DFT results

Formula & Space group & Theory & Remark & ΔE_f [eV/atom] \\
\hline
BrClI2In4 & #8 & OFR2 & doubtful: it includes the strain energy of another functional's geometry & -0.7 \\
ordered K2Se0.5S2.5 & #8 & DFT-PBEsol & - & -0.8 \\
ScSb3Se2Te4 & Pm & rVV10 & - & -0.5 \\
Ge2LaMg & #123 & DFT (r2SCAN) & - & -0.5 \\
CaGeRh3Si & #187 & PET-OMAD-S (machine-learned potential) & - & -0.8 \\
AlHfZn & I4mm & PET-OMat-S (machine-learned potential) & - & -0.2 \\
ScRhZnCd3 & R3m & AM05 & - & -0.2 \\
Pb5ZnSe6 & C2/m & DFT-PBEsol & - & -0.5 \\
Al8NP7 & #115 & optB88-vdW & doubtful: it includes the strain energy of another functional's geometry & -0.8 \\
Sc2SeS & P63/mmc & r2SCAN-L & - & -1.9 \\
AgY2 & #123 & PET-MAD-S 1.6 (machine-learned potential) & - & -0.2 \\
Ti2Ni2Ga & Cmmm & SevenNet-l3i5 (machine-learned potential) & doubtful: it relaxed to a cell whose proportions differ from the given one's by over 8% & -0.5 \\
Ti4AsSiN2 & P-6m2 & DFT-PBEsol & - & -1.4 \\
GeSe3Sn & #148 & DFT (LDA) & doubtful: it includes the strain energy of another functional's geometry & -0.1 \\
LaAgAu3In & R3m & DFT (LDA) & doubtful: it includes the strain energy of another functional's geometry & -0.4 \\
CdPb3S2Se2 & #160 & DFT-PBEsol & - & -0.5 \\
MnRh2Sn & I4/mmm & DFT-PBEsol & - & -0.4 \\
GaIn2P3 & #156 & hybrid DFT (HSE06) & - & -0.4 \\
BaLu2O3 & #164 & hybrid DFT (HSE06) & - & -2.7 \\
Al5CuY & #123 & hybrid DFT (HSE06) & - & -0.3 \\
Ga2SSeTe & Cm & DFT-PBEsol & - & -0.5 \\
Br6CdSn & #148 & BEEF-vdW & - & -0.8 \\
Hg2Mg3O6Zn & #6 & r2SCAN+D3(BJ)-ATM & - & -1.9 \\
Hg8SeTe7 & P-4m2 & BLYP+D3(BJ) & - & -0.1 \\